Simulation summary

Formula; Symmetry; Case; Functional; Result
rhombohedral MgZn4S5; R3m, rhombohedral; uniaxially strained by -3.6% along [11-20], zero transverse strain; PBEsol; "energy relative to the unstrained cell 10.37 meV/atom; uniaxial stress, positive in tension -4.519 GPa"
orthorhombic W2MoSi6; C222, orthorhombic; biaxially strained by +2.4% in the (100) plane; PET-OMat-S (machine-learned potential); "energy relative to the unstrained cell 21.01 meV/atom; mean in-plane stress, positive in tension 9.784 GPa"
trigonal CaZnO2; P3m1, trigonal; under biaxial strain of -4.5% in the (11-20) plane, other dimensions fixed; rigid-ion Morse (force field); "energy relative to the unstrained cell 46.70 meV/atom; mean in-plane stress, positive in tension -12.18 GPa"
monoclinic SnGe2Te3; Cm, monoclinic; biaxially strained by -3% in the (100) plane; PET-OMat-S (machine-learned potential); "energy relative to the unstrained cell 16.48 meV/atom; mean in-plane stress, positive in tension -3.082 GPa"
MgO; Fm-3m; -1.6% biaxial strain in the (111) plane; PBEsol; "energy relative to the unstrained cell 6.088 meV/atom; mean in-plane stress, positive in tension -6.671 GPa"
rhombohedral CsK3Cl4; R-3m, rhombohedral; uniaxial strain ε = -0.8% along [11-20]; SevenNet-l3i5+D3(BJ) (machine-learned potential); "energy relative to the unstrained cell 0.113 meV/atom; uniaxial stress, positive in tension -0.138 GPa"
hexagonal indium(III) nitride; -; biaxially strained by -3% in the (10-10) plane; PBEsol; "energy relative to the unstrained cell 19.03 meV/atom; mean in-plane stress, positive in tension -6.572 GPa"
Fe3NiB2; Fmm2; +2% biaxial strain in the (001) plane, other dimensions held; PET-OMat-S (machine-learned potential); "energy relative to the unstrained cell 11.56 meV/atom; mean in-plane stress, positive in tension 9.832 GPa"
Ta2NbAsO10; Amm2; +1.5% biaxial strain in the (001) plane; PBE; "energy relative to the unstrained cell 3.847 meV/atom; mean in-plane stress, positive in tension 2.475 GPa"
monoclinic In7AlN8; Pm, monoclinic; under biaxial strain of +1% in the (001) plane, other dimensions fixed; PET-OMAD-S (machine-learned potential); "energy relative to the unstrained cell 2.906 meV/atom; mean in-plane stress, positive in tension 3.080 GPa"
anatase TiO2; I41/amd; -0.5% biaxial strain in the (110) plane; RPBE; "energy relative to the unstrained cell 0.366 meV/atom; mean in-plane stress, positive in tension -0.997 GPa"
tetragonal MnFeNi6; P4/mmm, tetragonal; biaxially strained by -1% in the (001) plane; MACE-MPA-0 (machine-learned potential); "energy relative to the unstrained cell 2.041 meV/atom; mean in-plane stress, positive in tension -2.956 GPa"
BiSb3SeTe5; R3m; +2% biaxial strain in the (0001) plane; MACE-MPA-0+D3(BJ) (machine-learned potential); "energy relative to the unstrained cell 4.150 meV/atom; mean in-plane stress, positive in tension 1.051 GPa"
trigonal SnSiC2; P3m1, trigonal; uniaxial strain ε = -3% along [0001]; PET-MAD-S 1.6+D3(BJ) (machine-learned potential); "energy relative to the unstrained cell 15.47 meV/atom; uniaxial stress, positive in tension -12.74 GPa"
trigonal Sc2InGaO6; P-3m1, trigonal; biaxially strained by +2% in the (0001) plane; SevenNet-0 (machine-learned potential); "energy relative to the unstrained cell 11.25 meV/atom; mean in-plane stress, positive in tension 6.880 GPa"
orthorhombic Fe4Co; Fmmm, orthorhombic; uniaxial strain ε = +1.5% along [100]; MEAM (force field); "energy relative to the unstrained cell 0.886 meV/atom; uniaxial stress, positive in tension 1.602 GPa"
rhombohedral boric oxide (B2O3); R-3c, rhombohedral; biaxially strained by +2% in the (0001) plane; rev-vdW-DF2; "energy relative to the unstrained cell 7.524 meV/atom; mean in-plane stress, positive in tension 6.192 GPa"
orthorhombic LiAg3O2; Ibam, orthorhombic; biaxially strained by +1.5% in the (001) plane; PET-OMAD-S (machine-learned potential); "energy relative to the unstrained cell 2.443 meV/atom; mean in-plane stress, positive in tension 1.890 GPa"
rhombohedral In4PAsSb2; R3m, rhombohedral; biaxially strained by -1% in the (0001) plane; PBE; "energy relative to the unstrained cell 1.859 meV/atom; mean in-plane stress, positive in tension -0.934 GPa"
monoclinic Ga2PAs; Cm, monoclinic; uniaxially strained by +3% along [100], zero transverse strain; GFN1-xTB (tight binding); "energy relative to the unstrained cell 7.134 meV/atom; uniaxial stress, positive in tension 3.188 GPa"
ScInNb2S4Se4; -; freestanding sheet, in-plane εxx = εyy = +2%; PBE; "energy relative to the unstrained cell 4.140 meV/atom; mean in-plane stress, positive in tension 0.959 N/m"
hexagonal trititanium aluminide (Ti3Al); P63/mmc, hexagonal; sheared by +2.4% between the [0001] and [1-100] axes; PET-MAD-S 1.6 (machine-learned potential); "energy relative to the unstrained cell 1.805 meV/atom; shear stress 1.442 GPa"
trigonal HgZnS2; P3m1, trigonal; biaxially strained by +2% in the (11-20) plane; Stillinger-Weber (force field); "energy relative to the unstrained cell 6.478 meV/atom; mean in-plane stress, positive in tension 2.202 GPa"
Mg2SnGeO4; Cm; -2% uniaxial strain along [100]; rev-vdW-DF2; "energy relative to the unstrained cell 2.516 meV/atom; uniaxial stress, positive in tension -2.937 GPa"